{"compound": "Cu2P", "space_group": "No. 225", "system": "(111) face, slab thickness = 15.6 Å", "method": "BLYP", "WF [eV]": 4.56}
{"compound": "NbAu4", "space_group": "I4/mmm", "system": "(101) surface, 8.6 Å film", "method": "r2SCAN", "WF [eV]": 4.77}
{"compound": "Ti2Co", "space_group": "No. 139", "system": "(101) face, slab thickness = 11.3 Å", "method": "BLYP", "WF [eV]": 2.22}
{"compound": "BaPdZnAl", "space_group": "No. 160", "system": "(11-20) face, slab thickness = 6.5 Å", "method": "TASK", "WF [eV]": 1.71}
{"compound": "Zr2Fe3Si", "space_group": "No. 194", "system": "(10-10) face, slab thickness = 4.3 Å", "method": "HSE06", "remark": "doubtful", "WF [eV]": 3.45}
{"compound": "Ti2Nb3Ru5", "space_group": "C2/m", "system": "(100) surface, 6.5 Å film", "method": "PBEsol", "WF [eV]": 3.96}
{"compound": "WIr3", "system": "thin film exposing the (100) face, thickness ≈ 9 Å, indexed as {0001} in the underlying hexagonal cell, Rh substituted for the outermost Ir", "method": "r2SCAN", "WF [eV]": 5.11}
{"compound": "CrWN2", "space_group": "R3m", "system": "(11-20) surface, 4.3 Å film", "method": "r2SCAN", "remark": "not the ground state", "WF [eV]": 4.29}